{"compound": "O₆RhSr₂Ta", "space_group": "#87", "system": "holes", "method": "r2SCAN + spin-orbit coupling", "remark": "The undoped crystal's own electrons and holes change the coefficient by 10 μV/K or more up to 10¹⁸ per cm³ at 900 K, and the second set's often at heavier doping and lower temperature too. Those values hang on the gap, and on giving electrons and holes the same relaxation time. r2SCAN usually makes a gap too narrow. HSE06 gives these bands a gap of 2.99 eV", "thermopower at 600 K for a doping level of 1e+18 cm⁻³ [μV/K]": 812, "thermopower at 600 K for a doping level of 1e+19 cm⁻³ [μV/K]": 614, "thermopower at 600 K for a doping level of 1e+20 cm⁻³ [μV/K]": 416, "thermopower at 600 K for a doping level of 1e+21 cm⁻³ [μV/K]": 223}
{"compound": "dibarium trisilicate", "space_group": "#14", "system": "electrons", "method": "HSE06 + spin-orbit coupling", "thermopower at 600 K for a doping level of 1e+18 cm⁻³ [μV/K]": -486, "thermopower at 600 K for a doping level of 1e+19 cm⁻³ [μV/K]": -291, "thermopower at 600 K for a doping level of 1e+20 cm⁻³ [μV/K]": -118}
{"compound": "PRuSb", "space_group": "#31", "system": "electrons", "method": "r2SCAN + spin-orbit coupling", "remark": "The undoped crystal's own electrons and holes change the coefficient by 10 μV/K or more up to 10¹⁸ per cm³ at 300 K, up to 10²⁰ at 600 K and up to 10²⁰ at 900 K, and the second set's often at heavier doping and lower temperature too. Those values hang on the gap, and on giving electrons and holes the same relaxation time. r2SCAN usually makes a gap too narrow. HSE06 gives these bands a gap of 0.61 eV", "thermopower at 600 K for a doping level of 1e+18 cm⁻³ [μV/K]": -22, "thermopower at 600 K for a doping level of 1e+19 cm⁻³ [μV/K]": -135, "thermopower at 600 K for a doping level of 1e+20 cm⁻³ [μV/K]": -231, "thermopower at 600 K for a doping level of 1e+21 cm⁻³ [μV/K]": -95}
{"compound": "Al5Sb3Te3", "space_group": "Pmm2", "system": "holes", "method": "HSE06 + spin-orbit coupling", "thermopower at 600 K for a doping level of 1e+18 cm⁻³ [μV/K]": 571, "thermopower at 600 K for a doping level of 1e+19 cm⁻³ [μV/K]": 373, "thermopower at 600 K for a doping level of 1e+20 cm⁻³ [μV/K]": 181, "thermopower at 600 K for a doping level of 1e+21 cm⁻³ [μV/K]": 38}
{"compound": "wurtzite-stannite CdCu₂S₄Si", "system": "electrons", "method": "r2SCAN + spin-orbit coupling", "thermopower at 600 K for a doping level of 1e+18 cm⁻³ [μV/K]": -401, "thermopower at 600 K for a doping level of 1e+19 cm⁻³ [μV/K]": -212, "thermopower at 600 K for a doping level of 1e+20 cm⁻³ [μV/K]": -74}
{"compound": "MgO₆SnTe", "space_group": "#150", "system": "holes", "method": "r2SCAN + spin-orbit coupling", "remark": "The holes are so heavy that they may hop rather than move in bands, which the calculation assumes", "thermopower at 600 K for a doping level of 1e+18 cm⁻³ [μV/K]": 848, "thermopower at 600 K for a doping level of 1e+19 cm⁻³ [μV/K]": 649, "thermopower at 600 K for a doping level of 1e+20 cm⁻³ [μV/K]": 450, "thermopower at 600 K for a doping level of 1e+21 cm⁻³ [μV/K]": 250}
{"compound": "Ni₂O₇Sc₂", "space_group": "#227", "system": "electrons", "method": "r2SCAN+U + spin-orbit coupling", "remark": "The undoped crystal's own electrons and holes change the coefficient by 10 μV/K or more up to 10¹⁹ per cm³ at 900 K, and the second set's often at heavier doping and lower temperature too. Those values hang on the gap, and on giving electrons and holes the same relaxation time. HSE06 gives these bands a gap of 1.99 eV", "thermopower at 600 K for a doping level of 1e+18 cm⁻³ [μV/K]": -643, "thermopower at 600 K for a doping level of 1e+19 cm⁻³ [μV/K]": -445, "thermopower at 600 K for a doping level of 1e+20 cm⁻³ [μV/K]": -252, "thermopower at 600 K for a doping level of 1e+21 cm⁻³ [μV/K]": -94}
{"compound": "2H-tungsten diselenide", "system": "electrons", "method": "r2SCAN + spin-orbit coupling", "remark": "The undoped crystal's own electrons and holes change the coefficient by 10 μV/K or more up to 10¹⁸ per cm³ at 900 K, and the second set's often at heavier doping and lower temperature too. Those values hang on the gap, and on giving electrons and holes the same relaxation time. r2SCAN usually makes a gap too narrow. HSE06 gives these bands a gap of 1.40 eV", "thermopower at 600 K for a doping level of 1e+18 cm⁻³ [μV/K]": -661, "thermopower at 600 K for a doping level of 1e+19 cm⁻³ [μV/K]": -463, "thermopower at 600 K for a doping level of 1e+20 cm⁻³ [μV/K]": -270, "thermopower at 600 K for a doping level of 1e+21 cm⁻³ [μV/K]": -111}